Formula, Case, Method, Remark, Result
N-site vacancy defect within a 180° ferroelectric domain wall lying in the (21-30) plane of wurtzite AlN, "an IDB* with a kink every 2½ cells, whose step moves those kinks, charge +3, one defect per 82 Å² of wall", LDA on r2SCAN+rVV10 geometries, "not checked against measurements; one structure has almost no gap; uncorrected for its images' field, which can attract the wall", "Eb (wall step through the defect, easier direction) 0.497 eV; energy barrier for the DW to step through the point defect, hard direction of motion 0.504 eV; overall DW propagation barrier across the defect site (easier direction) 1.497 eV; overall energy barrier for the domain wall to pass the defect, harder direction 1.955 eV"
Mg in place of Al paired with O in place of N at the 180° domain wall on (10-10) in wurtzite AlN, "the zigzag inversion boundary IDB*, charge 0, defect at (0.333, 0.667, 0) and (0.333, 0.667, -0.5) of the non-polar parent's cell, one defect per 93 Å² of wall, wall moving held flat", r2SCAN+rVV10, not checked against measurements, "Eb (wall step through the defect, easier direction) 3.049 eV; energy barrier for the DW to step through the point defect, hard direction of motion 3.208 eV; overall DW propagation barrier across the defect site (easier direction) 3.284 eV; overall energy barrier for the domain wall to pass the defect, harder direction 3.715 eV; total barrier to moving the same area of domain wall with no defect present 3.109 eV"
La substituting for Hf at the 180° domain wall on (100) in ferroelectric orthorhombic (Pca2_1) HfO2, "with the tetragonal pattern reversed and the polar layers in register, charge -1, defect at (0, 0, 0) of the non-polar parent's cell, one defect per 51 Å² of wall, wall moving with oxygen crossing the cation plane", PBEsol on r2SCAN+rVV10 geometries, "not checked against measurements; uncorrected for its images' field, which can attract the wall", "Eb (wall step through the defect, easier direction) 0.045 eV; energy barrier for the DW to step through the point defect, hard direction of motion 0.297 eV; overall DW propagation barrier across the defect site (easier direction) 0.510 eV; overall energy barrier for the domain wall to pass the defect, harder direction 0.550 eV"
Cr_Ga at the 180° (10-10) domain wall in wurtzite GaN, "the zigzag inversion boundary IDB*, charge 0, one defect per 99 Å² of wall, wall moving held flat", r2SCAN+rVV10, not checked against measurements, "Eb (wall step through the defect, easier direction) 3.046 eV; energy barrier for the DW to step through the point defect, hard direction of motion 3.291 eV; overall DW propagation barrier across the defect site (easier direction) 3.705 eV; overall energy barrier for the domain wall to pass the defect, harder direction 3.716 eV; total barrier to moving the same area of domain wall with no defect present 3.439 eV"
Na replacing Ba at the 180° (100) DW in tetragonal-phase BaTiO3, "with a and b clamped to SrTiO3, charge -1, defect at (0, 0, 0) of the non-polar parent's cell, one defect per 65 Å² of wall, wall moving held flat", r2SCAN+rVV10, "not checked against measurements; the defect partly reverses its neighbours; uncorrected for its images' field, which can attract the wall", "Eb (wall step through the defect, easier direction) 0.326 eV; energy barrier for the DW to step through the point defect, hard direction of motion 0.373 eV; overall DW propagation barrier across the defect site (easier direction) 0.374 eV; overall energy barrier for the domain wall to pass the defect, harder direction 0.375 eV"
O_N at the 180° (10-10) domain wall in wurtzite AlN, "the zigzag inversion boundary IDB*, charge +1, one defect per 93 Å² of wall, wall moving held flat", r2SCAN+rVV10, "not checked against measurements; uncorrected for its images' field, which can attract the wall", "Eb (wall step through the defect, easier direction) 2.913 eV; energy barrier for the DW to step through the point defect, hard direction of motion 3.127 eV; overall DW propagation barrier across the defect site (easier direction) 3.246 eV; overall energy barrier for the domain wall to pass the defect, harder direction 3.281 eV"
Sr substituting for Hf at the 180° domain wall on (010) in ferroelectric orthorhombic (Pca2_1) Hf0.5Zr0.5O2, "with the tetragonal pattern reversed and the polar layers in register, which is locally Pbca, cations ordered in planes that alternate along c, charge -2, defect at (0, 0, 0) of the non-polar parent's cell, one defect per 53 Å² of wall, wall moving with oxygen crossing the cation plane", r2SCAN+rVV10, "not checked against measurements; uncorrected for its images' field, which can attract the wall", "Eb (wall step through the defect, easier direction) 0.763 eV; energy barrier for the DW to step through the point defect, hard direction of motion 0.854 eV; overall DW propagation barrier across the defect site (easier direction) 0.872 eV; overall energy barrier for the domain wall to pass the defect, harder direction 0.973 eV"
Ge substituting for Zr at the 180° domain wall on (010) in ferroelectric orthorhombic (Pca2_1) ZrO2, "with the tetragonal pattern reversed and the polar layers in register, which is locally Pbca, charge 0, defect at (0, 0, 0) of the non-polar parent's cell, one defect per 54 Å² of wall, wall moving with oxygen crossing the cation plane", r2SCAN+rVV10, not checked against measurements, "Eb (wall step through the defect, easier direction) 0.449 eV; energy barrier for the DW to step through the point defect, hard direction of motion 0.838 eV; overall DW propagation barrier across the defect site (easier direction) 1.062 eV; overall energy barrier for the domain wall to pass the defect, harder direction 1.062 eV; total barrier to moving the same area of domain wall with no defect present 0.656 eV"